Simulation summary

* a-In–Ga–Zn–O with cation ratio In:Ga:Zn = 4:2:3, In atom (neighbours O at 2.08, 2.10, 2.11 and 2.13 Å; nearest metal Zn at 3.02 Å; 4.91 Å from the defect) at an O vacancy (charge +1; the missing O was bonded to 2 In and 2 Zn; nearest metals In at 1.9 Å, Zn at 2.2 Å, In at 2.3 Å, Zn at 2.6 Å and In at 3.4 Å): DFT (r2SCAN) (remark: not checked against measurements; a learned potential made the glass; this method's Ga and In couplings were 30 to 70% too small in two measured radicals; the isotropic part lacks core polarization; this form is never the stable one in HSE06) isotropic ¹¹⁵In hyperfine coupling 39.2 MHz, principal ¹¹⁵In hyperfine value (smallest in size) 38.3 MHz, principal ¹¹⁵In hyperfine value (middle in size) 38.4 MHz, principal ¹¹⁵In hyperfine value (largest in size) 41.1 MHz
* a-In–Ga–Zn–O with cation ratio In:Ga:Zn = 2:3:1, In atom (neighbours O at 2.08, 2.13, 2.16, 2.22 and 2.22 Å; nearest metal Zn at 3.22 Å; 2.46 Å from the defect) at an O vacancy (charge +1; the missing O was bonded to 2 In and 1 Ga; nearest metals Ga at 1.8 Å, In at 2.5 Å, In at 2.5 Å, Zn at 2.9 Å and Ga at 3.0 Å): LAK on r2SCAN geometries (remark: not checked against measurements; a learned potential made the glass; it may ionize in a larger cell; the isotropic part lacks core polarization; this form is never the stable one in HSE06) isotropic ¹¹⁵In hyperfine coupling 318 MHz, principal ¹¹⁵In hyperfine value (smallest in size) 308 MHz, principal ¹¹⁵In hyperfine value (middle in size) 310 MHz, principal ¹¹⁵In hyperfine value (largest in size) 337 MHz
* amorphous In-Ga oxide (In:Ga = 1:1), In atom (neighbours O at 2.09, 2.10, 2.13 and 2.29 Å; nearest metal Ga at 3.10 Å; 1.94 Å from the defect) with the most spin in its sphere at an O vacancy (charge +1; the missing O was bonded to 1 In and 2 Ga; nearest metals Ga at 1.7 Å, In at 1.9 Å, Ga at 2.5 Å, Ga at 3.3 Å and In at 3.4 Å): HSE06 on r2SCAN geometries (remark: not checked against measurements; a learned potential made the glass; this method's Ga and In couplings were 30 to 70% too small in two measured radicals; the isotropic part lacks core polarization; this form is never the stable one in HSE06) isotropic ¹¹⁵In hyperfine coupling 2184 MHz, principal ¹¹⁵In hyperfine value (smallest in size) 2092 MHz, principal ¹¹⁵In hyperfine value (middle in size) 2093 MHz, principal ¹¹⁵In hyperfine value (largest in size) 2369 MHz
* amorphous oxide of In and Zn in the atomic ratio 5:1, In atom (neighbours O at 2.10, 2.12, 2.15, 2.18 and 2.22 Å; nearest metal In at 3.20 Å; 3.93 Å from the defect) at an O vacancy (charge +1; the missing O was bonded to 3 In; nearest metals In at 2.1 Å, In at 2.5 Å, In at 2.6 Å, In at 3.1 Å and In at 3.3 Å): DFT (r2SCAN) (remark: not checked against measurements; a learned potential made the glass; it may ionize in a larger cell; this method's Ga and In couplings were 30 to 70% too small in two measured radicals; the isotropic part lacks core polarization; this form is never the stable one in HSE06) isotropic ¹¹⁵In hyperfine coupling 143 MHz, principal ¹¹⁵In hyperfine value (smallest in size) 142 MHz, principal ¹¹⁵In hyperfine value (middle in size) 142 MHz, principal ¹¹⁵In hyperfine value (largest in size) 144 MHz
* a-In–Ga–Zn–O with cation ratio In:Ga:Zn = 3:1:1, In atom (neighbours O at 2.02, 2.11, 2.13, 2.17 and 2.45 Å; nearest metal In at 3.24 Å; 4.25 Å from the defect) at an O vacancy (charge +1; the missing O was bonded to 2 In and 1 Ga; nearest metals Ga at 1.9 Å, In at 2.2 Å, In at 2.6 Å, In at 3.5 Å and In at 3.7 Å): LAK on r2SCAN geometries (remark: not checked against measurements; a learned potential made the glass; it may ionize in a larger cell; the isotropic part lacks core polarization; this form is never the stable one in HSE06) isotropic ¹¹⁵In hyperfine coupling 338 MHz, principal ¹¹⁵In hyperfine value (smallest in size) 331 MHz, principal ¹¹⁵In hyperfine value (middle in size) 332 MHz, principal ¹¹⁵In hyperfine value (largest in size) 350 MHz
* amorphous In-Ga-Zn oxide (In:Ga:Zn = 4:1:1), In atom (neighbours O at 2.11, 2.14, 2.16, 2.20, 2.22 and 2.40 Å; nearest metal In at 3.16 Å; 2.77 Å from the defect) at interstitial H (charge 0; as H on metal; nearest metals Zn at 1.7 Å, In at 2.7 Å, In at 2.7 Å, In at 2.8 Å and In at 3.0 Å): DFT (r2SCAN) (remark: a learned potential made the glass; this method's Ga and In couplings were 30 to 70% too small in two measured radicals; the isotropic part lacks core polarization; this form is never the stable one in HSE06) isotropic ¹¹⁵In hyperfine coupling -53.7 MHz, principal ¹¹⁵In hyperfine value (smallest in size) -53.1 MHz, principal ¹¹⁵In hyperfine value (middle in size) -53.6 MHz, principal ¹¹⁵In hyperfine value (largest in size) -54.3 MHz
* amorphous In2O3, In atom (neighbours O at 2.08, 2.08, 2.21 and 2.37 Å; nearest metal In at 3.06 Å; 2.01 Å from the defect) with the most spin in its sphere at an O vacancy (charge +1; the missing O was bonded to 4 In; nearest metals In at 2.0 Å, In at 2.3 Å, In at 2.4 Å, In at 2.8 Å and In at 4.0 Å): DFT (r2SCAN) (remark: not checked against measurements; a learned potential made the glass; it may ionize in a larger cell; this method's Ga and In couplings were 30 to 70% too small in two measured radicals; the isotropic part lacks core polarization; this form is never the stable one in HSE06) isotropic ¹¹⁵In hyperfine coupling 3306 MHz, principal ¹¹⁵In hyperfine value (smallest in size) 3237 MHz, principal ¹¹⁵In hyperfine value (middle in size) 3242 MHz, principal ¹¹⁵In hyperfine value (largest in size) 3439 MHz
* amorphous In-Ga-Zn oxide (In:Ga:Zn = 2:1:2), In atom (neighbours O at 2.08, 2.09, 2.11, 2.28 and 2.34 Å; nearest metal Zn at 3.04 Å; 4.16 Å from the defect) at an O vacancy (charge +1; the missing O was bonded to 1 In and 3 Zn; nearest metals Zn at 1.5 Å, Zn at 2.1 Å, In at 2.5 Å, Zn at 3.5 Å and Ga at 3.6 Å): HSE06 on r2SCAN geometries (remark: not checked against measurements; a learned potential made the glass; it may ionize in a larger cell; this method's Ga and In couplings were 30 to 70% too small in two measured radicals; the isotropic part lacks core polarization; this form is never the stable one in HSE06) isotropic ¹¹⁵In hyperfine coupling 82.8 MHz, principal ¹¹⁵In hyperfine value (smallest in size) 81.6 MHz, principal ¹¹⁵In hyperfine value (middle in size) 82.4 MHz, principal ¹¹⁵In hyperfine value (largest in size) 84.3 MHz
* underdense amorphous InGaZnO4 of density 5.24 g/cm³, In atom (neighbours O at 2.08, 2.09, 2.10 and 2.33 Å; nearest metal Zn at 3.01 Å; 1.84 Å from the defect) with the most spin in its sphere at an O vacancy (charge +1; the missing O was bonded to 2 In and 2 Zn; nearest metals In at 1.8 Å, In at 2.1 Å, Zn at 2.2 Å, Zn at 2.3 Å and Ga at 3.4 Å): HSE06 on r2SCAN geometries (remark: not checked against measurements; a learned potential made the glass; this method's Ga and In couplings were 30 to 70% too small in two measured radicals; the isotropic part lacks core polarization; this form is never the stable one in HSE06) isotropic ¹¹⁵In hyperfine coupling 3405 MHz, principal ¹¹⁵In hyperfine value (smallest in size) 3298 MHz, principal ¹¹⁵In hyperfine value (middle in size) 3301 MHz, principal ¹¹⁵In hyperfine value (largest in size) 3616 MHz
* amorphous In-Ga-Zn oxide (In:Ga:Zn = 2:1:3), In atom (neighbours O at 2.08, 2.12, 2.15, 2.22 and 2.23 Å; nearest metal Ga at 3.13 Å; 4.61 Å from the defect) at an O vacancy (charge +1; the missing O was bonded to 1 Ga and 2 Zn; nearest metals Ga at 1.7 Å, Zn at 2.0 Å, Zn at 2.1 Å, Zn at 3.0 Å and Ga at 3.5 Å): HSE06 on r2SCAN geometries (remark: not checked against measurements; a learned potential made the glass; this method's Ga and In couplings were 30 to 70% too small in two measured radicals; the isotropic part lacks core polarization; this form is never the stable one in HSE06) isotropic ¹¹⁵In hyperfine coupling 71.7 MHz, principal ¹¹⁵In hyperfine value (smallest in size) 69.3 MHz, principal ¹¹⁵In hyperfine value (middle in size) 69.6 MHz, principal ¹¹⁵In hyperfine value (largest in size) 76.3 MHz
* amorphous oxide of In and Ga in the atomic ratio 1:5, In atom (neighbours O at 2.09, 2.13, 2.16 and 2.20 Å; nearest metal Ga at 3.25 Å; 1.96 Å from the defect) with the most spin in its sphere at an O vacancy (charge +1; the missing O was bonded to 1 In and 2 Ga; nearest metals Ga at 1.8 Å, In at 2.0 Å, Ga at 2.5 Å, Ga at 3.4 Å and Ga at 3.5 Å): LAK on r2SCAN geometries (remark: not checked against measurements; a learned potential made the glass; the isotropic part lacks core polarization) isotropic ¹¹⁵In hyperfine coupling 3768 MHz, principal ¹¹⁵In hyperfine value (smallest in size) 3698 MHz, principal ¹¹⁵In hyperfine value (middle in size) 3701 MHz, principal ¹¹⁵In hyperfine value (largest in size) 3906 MHz
* amorphous In-Zn oxide (In:Zn = 1:1), In atom (neighbours O at 2.07, 2.11, 2.13, 2.16 and 2.39 Å; H at 2.43 Å; nearest metal Zn at 2.99 Å; 2.43 Å from the defect) at interstitial H (charge 0; as H on metal; nearest metals Zn at 1.7 Å, In at 2.1 Å, In at 2.4 Å, In at 3.0 Å and In at 3.3 Å): HSE06 on r2SCAN geometries (remark: a learned potential made the glass; the structure isn't a minimum in HSE06; this method's Ga and In couplings were 30 to 70% too small in two measured radicals; the isotropic part lacks core polarization; this form is never the stable one in HSE06) isotropic ¹¹⁵In hyperfine coupling -86.6 MHz, principal ¹¹⁵In hyperfine value (smallest in size) -84.1 MHz, principal ¹¹⁵In hyperfine value (middle in size) -85.8 MHz, principal ¹¹⁵In hyperfine value (largest in size) -90.0 MHz